Compound & Space group & Functional & Volume per atom [Å³ per atom] \\
\hline
PdPt2NiGe2 & P3m1 & LDA & 14.5 \\